Simulation summary

formula, symmetry, system, functional, remark, Ga 2p core-electron binding energy shift (ΔCEBE) relative to the pristine lattice [eV]
indium gallium zinc oxide, "P2/m, monoclinic", "gallium on the zinc site paired with the oxygen self-interstitial, Ga and Zn ordered in rows, charge -1, on the O site with 2 Ga at 1.89 to 1.90 Å and 2 Zn at 1.99 to 2.34 Å, atom: Ga with 6 O at 1.82 to 2.30 Å, part of the defect", HSE06 ΔSCF on r²SCAN geometries, "such values missed their lab check, which had only other elements", -1.16